Computed values

We ran optPBE-vdW on MoCr4Mg (F-43m) and found that its formation energy from the elements is 0.15 eV per atom.

We ran PBEsol+DMFT on Co2Ni9As (P4/mmm, No. 123) (-1.6% biaxial strain in the (001) plane) and found that its maximum long-time d-shell magnetic moment in the paramagnetic phase is 1.349 μB, its largest unscreened (instantaneous) d-shell local moment is 1.771 μB and its effective mass enhancement is 2.677.